Crystal, Case, Functional, Remark, Work function with the adsorbate [eV]
clean (110)-oriented NiAl surface, "reacted WCl6 (split into Cl4W (on Al and Ni) and 2 × Cl (on Al and Ni)), adsorption density 1.08 nm⁻²", r2SCAN on r2SCAN+rVV10 geometries, other products may be lower, 4.75
clean (110) surface of molybdenum, "intact adsorbed SiMe3(OMe), adsorption density 0.89 nm⁻²", r2SCAN on r2SCAN+rVV10 geometries, -, 3.37
clean (0001) surface of ruthenium, "intact adsorbed MoO2Cl2, adsorption density 0.99 nm⁻²", r2SCAN on r2SCAN+rVV10 geometries, "partly dissociated, with a bond stretched by over 18%; at best metastable, as a reacted form is lower", 4.93
Ir(111) slab with a p(2×2) array of O adatoms in threefold fcc positions (¼ monolayer), "intact adsorbed MoO2Cl2, adsorption density 0.98 nm⁻²", r2SCAN on r2SCAN+rVV10 geometries, a bond of the surface opens, 6.04
clean (111) surface of copper, "reacted SiBr4 (split into Br3Si (on Cu) and Br (on Cu)), adsorption density 1.14 nm⁻²", r2SCAN on r2SCAN+rVV10 geometries, other products may be lower, 5.03
bare RuAl(110), "intact adsorbed PH3, coverage 1.00 per nm²", r2SCAN on r2SCAN+rVV10 geometries, "at best metastable, as a reacted form is lower", 4.30
clean (0001) surface of cobalt, "reacted Si2Cl6 (split into Cl3Si2 (on Co) and 3 × Cl (on Co)), adsorption density 1.19 nm⁻²", r2SCAN on r2SCAN+rVV10 geometries, other products may be lower, 5.08
"bare, unpassivated NiSi(010) (space group No. 62, Pnma setting, b shortest)", "reacted BF3 (split into BF2 (on Si) and F (on Si)), adsorption density 0.89 nm⁻²", r2SCAN on r2SCAN+rVV10 geometries, "the thin slab distorts; the surface is metastable, as it has a lower form; other products may be lower", 5.16
clean (001) face of TiSi2 in the C54 structure, "intact adsorbed W(CO)6, adsorption density 0.64 nm⁻²", r2SCAN on r2SCAN+rVV10 geometries, "the thin slab distorts; the surface is metastable, as it has a lower form; at best metastable, as a reacted form is lower", 4.75
"O-terminated TiN(111) (1 ML of O on the sites of the next N layer, with H on one third of the O atoms)", "intact adsorbed HfCl4, adsorption density 1.08 nm⁻²", r2SCAN on r2SCAN+rVV10 geometries, an idealized termination, 5.52
clean (111) surface of rhodium, "intact adsorbed SiCl4, adsorption density 1.01 nm⁻²", r2SCAN on r2SCAN+rVV10 geometries, "at best metastable, as a reacted form is lower", 4.29
clean (110) surface of tungsten, "reacted Sn(NMe2)4 (split into C4H12N2Sn (on W) and 2 × C2H6N (on W)), adsorption density 0.88 nm⁻²", r2SCAN on r2SCAN+rVV10 geometries, other products may be lower, 3.32